DFT results

grain-boundary diffusion of Cl in the Σ9 (114)[1-10] symmetric tilt boundary of bcc Mo by RPBE (remark: the same calculation in r2SCAN missed its lab check) -> segregation energy from its most stable site in bulk Mo (negative if bound) -2.22 eV